{"formula": "a-InGaZnO (In:Ga:Zn = 1:3:2)", "case": "O atom (bonded to 1 In, 1 Ga and 2 Zn; 2.93 Å from the defect) at an O vacancy holding one H (charge +1; as H on metal; the missing O was bonded to 1 In, 1 Ga and 1 Zn; nearest metals Zn at 1.7 Å, Ga at 2.0 Å, In at 2.6 Å, Ga at 3.1 Å and Ga at 3.2 Å)", "xc": "HSE06 on r2SCAN geometries", "remark": "such values missed their lab check; a learned potential made the glass", "¹⁷O quadrupole coupling constant (C_Q) [MHz]": -2.50}
{"formula": "amorphous Ga-Zn-O with Ga:Zn = 1:2", "case": "O atom (bonded to 1 Ga and 3 Zn at 1.89 to 2.02 Å), melt-quench model no. 1, without defects", "xc": "r2SCAN with semicore states", "remark": "such values missed their lab check; a learned potential made the glass", "¹⁷O quadrupole coupling constant (C_Q) [MHz]": 2.95}
{"formula": "amorphous In-Ga-Zn oxide (In:Ga:Zn = 1:3:6)", "case": "O atom (bonded to 2 In, 1 Ga and 1 Zn; 2.85 Å from the defect) at interstitial H (charge +1; as a hydroxyl; nearest metals Ga at 2.3 Å, Zn at 2.5 Å, In at 2.6 Å, In at 2.9 Å and Ga at 2.9 Å)", "xc": "LAK on r2SCAN geometries", "remark": "such values missed their lab check; a learned potential made the glass", "¹⁷O quadrupole coupling constant (C_Q) [MHz]": 3.12}
{"formula": "a-InGaZnO4 at a low density of 5.53 g/cm³", "case": "O atom (bonded to 1 Ga and 3 Zn at 1.87 to 2.08 Å), melt-quench model no. 1, without defects", "xc": "r2SCAN with semicore states", "remark": "such values missed their lab check; a learned potential made the glass", "¹⁷O quadrupole coupling constant (C_Q) [MHz]": -1.26}
{"formula": "a-InGaZnO (In:Ga:Zn = 2:1:1)", "case": "O atom (bonded to 2 In, 1 Ga and 1 Zn at 1.91 to 2.19 Å), melt-quench model no. 5, without defects", "xc": "LAK on r2SCAN geometries", "remark": "such values missed their lab check; a learned potential made the glass", "¹⁷O quadrupole coupling constant (C_Q) [MHz]": 1.65}
{"formula": "amorphous In-Ga-Zn oxide (In:Ga:Zn = 5:1:6)", "case": "O atom (bonded to 1 In and 3 Zn; 2.53 Å from the defect) (the lower in coupling of 2 such) at interstitial H (charge -1; as H on metal; nearest metals In at 1.9 Å, Zn at 1.9 Å, Zn at 2.4 Å, In at 2.5 Å and Ga at 3.2 Å)", "xc": "LAK on r2SCAN geometries", "remark": "such values missed their lab check; a learned potential made the glass; usually not the lowest form at this charge", "¹⁷O quadrupole coupling constant (C_Q) [MHz]": -3.02}
{"formula": "a-InGaZnO (In:Ga:Zn = 4:1:1)", "case": "O atom (bonded to 3 In; 3.53 Å from the defect) at an O vacancy (charge +2; the missing O was bonded to 3 In and 1 Ga; nearest metals Ga at 2.1 Å, In at 2.5 Å, In at 2.5 Å, In at 2.6 Å and Zn at 2.8 Å)", "xc": "LAK on r2SCAN geometries", "remark": "such values missed their lab check; a learned potential made the glass", "¹⁷O quadrupole coupling constant (C_Q) [MHz]": 2.86}
{"formula": "amorphous In-Zn oxide (In:Zn = 1:3)", "case": "O atom (bonded to 2 In and 2 Zn; 3.39 Å from the defect) at an O vacancy holding one H (charge -1; as H on metal; the missing O was bonded to 1 In and 3 Zn; nearest metals Zn at 1.5 Å, Zn at 2.0 Å, Zn at 2.1 Å, In at 2.1 Å and In at 3.5 Å)", "xc": "LAK on r2SCAN geometries", "remark": "such values missed their lab check; a learned potential made the glass; it may ionize in a larger cell; metals trap two of the electrons, and in HSE06 such forms are almost never as stable as charge +1", "¹⁷O quadrupole coupling constant (C_Q) [MHz]": -2.20}